the aqueous oxidation of the In-As bond of In(OH)2(H2O)-AsH2 (a cluster model of InAs) by H2O2, 1 further explicit water, etchant at 1 mol/L, multistep oxidation by LC-ωPBE-D3(BJ)/SMD//B3LYP-D4 (remark: this method missed its lab check; includes the metal's uptake of water; the metal may hold too few waters) -> G(reactant complex) − G(separated reactants) at 25 °C -1.1 kJ/mol, G$_{rel}$(TS1), separated-reactant reference, As–O formation and O–O cleavage, 25 °C 137.4 kJ/mol, Gibbs energy of the first intermediate relative to the separated reactants, with the bond whole and no new group other than water on the metal after the oxidant has split, 25 °C -266.9 kJ/mol, ΔG of TS2 vs. separated reactants (In–O formation, 25 °C) -255.4 kJ/mol, Gibbs energy of the second intermediate relative to the separated reactants (with the bond whole and a new group other than water on the metal after the oxidant has split, 25 °C) -254.8 kJ/mol, free energy at 25 °C of the third activated complex (cleavage of the In-As bond) with the separated reactants taken as zero -244.1 kJ/mol
Ge$_4$Se$_3$S in P$\bar{1}$, triclinic, substitutional iridium impurity at the germanium site, ordered alloy, 2i site coordinated by 1 S and 2 Se, mean distance 2.53 Å by DD-RSH-CAM (remark: spin-orbit coupling matters here, and is left out; less sure for a partly filled d or f shell; a charge may not be stable) -> E(0/1+) - E$_{VBM}$ 0.66 eV, donor ionization energy (0/1+) 0.76 eV, acceptor ionization energy (1−/0) 0.80 eV, E$_{CBM}$ - E(1−/0) 0.61 eV, E(2−/1−) - E$_{VBM}$ 1.16 eV, E$_{CBM}$ - E(2−/1−) 0.26 eV
zinc-blende SiGe, substitutional boron impurity at the germanium site complexed with a substitutional antimony impurity at the silicon site, an ordered alloy, charge 0, atom: Sb with 1 B at 2.33 Å and 3 Ge at 2.64 Å, part of the defect by PBEsol ΔSCF on r2SCAN geometries (remark: such values missed their lab check, which had only other elements; one k-point can split like atoms by about 0.3 eV) -> Sb 3d core-level shift with respect to Sb_Si in the +1 charge state -0.26 eV
the gas-phase ion-pair formation e⁻ + BMe2(CH2SiMe3) → BMe(CH2SiMe3)⁺ + CH3⁻ + e⁻ by r2SCAN-D4//ωB97X-D3(BJ) (remark: not checked against measurements) -> thermochemical threshold E$_{th}$(0 K) 9.70 eV